Computed values

At the PET-MAD-S 1.6 (machine-learned potential) level, cubic PdAl2 [Fm-3m] (under +4.5% shear between [110] and [001]) shows a lowest optical phonon at the zone centre (negative if imaginary) of 227.0 cm⁻¹.